First-principles data

Mg-Ni-Ga compound MgNi2Ga (P4/mmm, tetragonal), on the lattice of MgPd2Ga by SCAN -> calculated band gap 0.0 eV
Ge5Si2C (Cmm2, orthorhombic), at 4 GPa by SCAN+rVV10 -> calculated band gap 0.0 eV
Nb-Pd compound Nb2Pd (Fmmm, orthorhombic), -1% biaxial strain in the (100) plane by PBEsol -> calculated band gap 0.0 eV
Mo2BP (P63/mmc) by revTPSS -> calculated band gap 0.0 eV
Hf-Nb-Ru-Cu compound HfNbRuCu (Pmmm, orthorhombic) by r2SCAN+rVV10 -> calculated band gap 0.0 eV
KCdF2Br (P4/mmm, tetragonal) by r2SCANh -> calculated band gap 4.2 eV
Fe-Pt-Ni compound FePtNi10 (C2/m, monoclinic), -2.4% uniaxial strain along [010], other dimensions held by HISS -> calculated band gap 0.0 eV
TiAl2 (Pmmn) by HISS -> calculated band gap 0.0 eV